Simulation summary

We ran harmonic transition-state theory on r2SCAN+rVV10//rev-vdW-DF2 on the reaction SiBr2Cl* → SiBr2* + Cl* on Si-terminated hexagonal MoSi2(10-11) (remark: the same calculation in rev-vdW-DF2 missed its lab check on barriers; the surface itself rearranges) and found that its log10 of the forward rate constant in s⁻¹ at 200 °C is 8.5, its log10 of the forward rate constant in s⁻¹ at 300 °C is 9.3, its log10 of the forward rate constant in s⁻¹ at 400 °C is 9.8 and its log10 of the backward rate constant in site⁻¹ s⁻¹ at 300 °C and unit coverages is 1.7. When the reaction AlH(Me-amd)* → AlH* + Me-amd* on Al/Sc-terminated Al3Sc(111) (Me-amd: N,N'-dimethylacetamidinate) is calculated with harmonic transition-state theory on rev-vdW-DF2 (remark: this method missed its lab check on barriers; DFT didn't follow the whole path), the log10 of the forward rate constant in s⁻¹ at 200 °C is 5.3, the log10 of the forward rate constant in s⁻¹ at 300 °C is 6.3, the log10 of the forward rate constant in s⁻¹ at 400 °C is 7.0 and the log10 of the backward rate constant in site⁻¹ s⁻¹ at 300 °C and unit coverages is 9.7. We ran harmonic transition-state theory on r2SCAN+rVV10//rev-vdW-DF2 on the reaction Ir(MeCp)(chd)* + H* → Ir(chd)* + MeCpH* on Ir(111) (MeCpH: 1-methylcyclopentadiene, chd: 1,3-cyclohexadiene) (remark: the same calculation in rev-vdW-DF2 missed its lab check on barriers; only an estimate, as no saddle converged) and found that its log10 of the forward rate coefficient in s⁻¹ per surface site at 200 °C, for unit coverages of the reactants is 2.2, its log10 of the forward rate coefficient in s⁻¹ per surface site at 300 °C, for unit coverages of the reactants is 4.0, its log10 of the forward rate coefficient in s⁻¹ per surface site at 400 °C, for unit coverages of the reactants is 5.3 and its log10 of the backward rate constant in site⁻¹ s⁻¹ at 300 °C and unit coverages is -18.5. When the dissociation of adsorbed CH2CC into adsorbed CHCC and H on Ru(10-15) is calculated with harmonic transition-state theory on rev-vdW-DF2 (remark: this method missed its lab check on barriers), the log10 of the forward rate constant in s⁻¹ at 200 °C is 5.6, the log10 of the forward rate constant in s⁻¹ at 300 °C is 7.0, the log10 of the forward rate constant in s⁻¹ at 400 °C is 8.0 and the log10 of the backward rate constant in site⁻¹ s⁻¹ at 300 °C and unit coverages is 6.8. We ran harmonic transition-state theory on optB88-vdW//rev-vdW-DF2 on *Mo(H2O)(NH2) → *Mo(NH2) + *H2O on β-Mo2N(001) (Mo/N-terminated) (remark: the same calculation in rev-vdW-DF2 missed its lab check on barriers; the saddle is mainly another motion than the bond's breaking) and found that its log10 of the forward rate constant in s⁻¹ at 200 °C is 5.6, its log10 of the forward rate constant in s⁻¹ at 300 °C is 7.0, its log10 of the forward rate constant in s⁻¹ at 400 °C is 7.9 and its log10 of the backward rate constant in site⁻¹ s⁻¹ at 300 °C and unit coverages is 9.0. When the reaction Si3H8* → SiH3SiHSiH3* + H* on Si-terminated C54-TiSi2(111) is calculated with harmonic transition-state theory on optB88-vdW//rev-vdW-DF2 (remark: the same calculation in rev-vdW-DF2 missed its lab check on barriers; it probably has a faster way to split), the log10 of the forward rate constant in s⁻¹ at 200 °C is 13.0, the log10 of the forward rate constant in s⁻¹ at 300 °C is 13.1, the log10 of the forward rate constant in s⁻¹ at 400 °C is 13.1, the log10 of the backward rate constant in site⁻¹ s⁻¹ at 300 °C and unit coverages is 8.5 and the base-10 logarithm of the reactive sticking coefficient at 300 °C is 0.0. When the dissociation of adsorbed SiO into adsorbed O and Si on Rh(211) is calculated with harmonic transition-state theory on optB88-vdW//rev-vdW-DF2 (remark: the same calculation in rev-vdW-DF2 missed its lab check on barriers), the log10 of the forward rate constant in s⁻¹ at 200 °C is -0.7, the log10 of the forward rate constant in s⁻¹ at 300 °C is 1.7, the log10 of the forward rate constant in s⁻¹ at 400 °C is 3.4, the log10 of the backward rate constant in site⁻¹ s⁻¹ at 300 °C and unit coverages is 4.2 and the base-10 logarithm of the reactive sticking coefficient at 300 °C is 0.0. We ran harmonic transition-state theory on RPBE//rev-vdW-DF2 on the reaction cyclo[CH(SiH)CHCHCHCH]* → (Cp)* + SiH* on Sc/Si-terminated ScSi(010) (axes c < a < b) (remark: the program warned about an electronic state; the saddle has no imaginary mode on a rigid slab) and found that its log10 of the forward rate constant in s⁻¹ at 200 °C is 9.8, its log10 of the forward rate constant in s⁻¹ at 300 °C is 10.3, its log10 of the forward rate constant in s⁻¹ at 400 °C is 10.6 and its log10 of the backward rate constant in site⁻¹ s⁻¹ at 300 °C and unit coverages is -3.5.